Simulation summary

With PET-OMAD-S (machine-learned potential), we obtain for trigonal Be2 Cd2 S1 Se3 (No. 156) (remark: without LO-TO splitting) a highest zone-center phonon frequency of 587 cm-1.
With r2SCAN meta-GGA, we obtain for tetragonal Ga2 S2 Te1 (No. 109) (+1.5% equibiaxial strain in (110), other strain components zero) (remark: without LO-TO splitting) a highest zone-center phonon frequency of 375 cm-1.